| Compound | Symmetry | Method | Result |
|---|---|---|---|
| TiPtCuGa | F-43m | r²SCAN | unscreened Drude plasma energy 1.92 eV; energy of the lowest plasmon mode 14.88 eV; onset of interband transitions 0.89 eV; solar absorptance of an opaque sample 47 %; daylight transmission at 10 nm thickness 26 %; average interband dielectric loss factor ε″ over the 800–2500 nm band 21 |
| W5P4 | I4/m, no. 87 | r²SCAN | unscreened Drude plasma energy 3.88 eV; lowest bare plasma energy over all polarisations 2.69 eV; energy of the lowest plasmon mode 23.31 eV; solar absorptance of an opaque sample 49 %; daylight transmission at 10 nm thickness 20 %; hyperbolic bandwidth 0.00 eV |
| Y3Mg3AgAl2 | P-62m, no. 189 | r²SCAN | unscreened Drude plasma energy 2.99 eV; lowest bare plasma energy over all polarisations 1.92 eV; energy of the lowest plasmon mode 12.08 eV; LSPR quality factor −ε′/ε″ (λ = 633 nm) 0.38; solar absorptance of an opaque sample 38 %; daylight transmission at 10 nm thickness 25 % |
| TaPt8Ga2 | C2/m, no. 12 | r²SCAN | unscreened Drude plasma energy 3.10 eV; lowest bare plasma energy over all polarisations 2.86 eV; solar absorptance of an opaque sample 42 %; daylight transmission at 10 nm thickness 16 %; hyperbolic bandwidth 0.00 eV; average interband dielectric loss factor ε″ over the 800–2500 nm band 41 |
| BaPdZn11 | C2/m, no. 12 | r²SCAN | unscreened Drude plasma energy 5.21 eV; lowest bare plasma energy over all polarisations 4.46 eV; energy of the lowest plasmon mode 11.43 eV; LSPR quality factor −ε′/ε″ (λ = 633 nm) 0.55; solar absorptance of an opaque sample 26 %; daylight transmission at 10 nm thickness 18 % |
| Sc3Zr5 | Cmmm | r²SCAN | unscreened Drude plasma energy 3.37 eV; lowest bare plasma energy over all polarisations 3.21 eV; energy of the lowest plasmon mode 7.30 eV; LSPR quality factor −ε′/ε″ (λ = 633 nm) 0.35; solar absorptance of an opaque sample 38 %; daylight transmission at 10 nm thickness 29 % |
| Mn2AlSi | Pmmm, no. 47 | r²SCAN | unscreened Drude plasma energy 3.72 eV; lowest bare plasma energy over all polarisations 2.45 eV; energy of the lowest plasmon mode 18.65 eV; solar absorptance of an opaque sample 45 %; daylight transmission at 10 nm thickness 22 %; hyperbolic bandwidth 0.04 eV |
| CrNiRh6 | P4/mmm, no. 123 | r²SCAN | unscreened Drude plasma energy 6.72 eV; lowest bare plasma energy over all polarisations 6.59 eV; energy of the lowest plasmon mode 9.09 eV; LSPR quality factor −ε′/ε″ (λ = 633 nm) 0.79; solar absorptance of an opaque sample 22 %; daylight transmission at 10 nm thickness 12 % |
| Sr4CaMg5 | P4/mmm | r²SCAN | unscreened Drude plasma energy 4.64 eV; lowest bare plasma energy over all polarisations 4.54 eV; energy of the lowest plasmon mode 9.31 eV; LSPR quality factor −ε′/ε″ (λ = 633 nm) 0.42; solar absorptance of an opaque sample 34 %; daylight transmission at 10 nm thickness 38 % |
| DyPo | Fm-3m, no. 225 | r2SCAN+rVV10 | unscreened Drude plasma energy 5.57 eV; energy of the lowest plasmon mode 13.51 eV; LSPR quality factor −ε′/ε″ (λ = 633 nm) 0.35; solar absorptance of an opaque sample 47 %; daylight transmission at 10 nm thickness 72 %; average interband dielectric loss factor ε″ over the 800–2500 nm band 5.2 |
| NbCuSi | Pnma, no. 62 | r²SCAN | unscreened Drude plasma energy 2.15 eV; lowest bare plasma energy over all polarisations 1.96 eV; energy of the lowest plasmon mode 19.86 eV; solar absorptance of an opaque sample 47 %; daylight transmission at 10 nm thickness 23 %; hyperbolic bandwidth 0.00 eV |
| PtCu3Au4 | C2/m | r²SCAN | unscreened Drude plasma energy 6.52 eV; lowest bare plasma energy over all polarisations 5.93 eV; LSPR quality factor −ε′/ε″ (λ = 633 nm) 0.67; solar absorptance of an opaque sample 29 %; daylight transmission at 10 nm thickness 29 %; hyperbolic bandwidth 0.00 eV |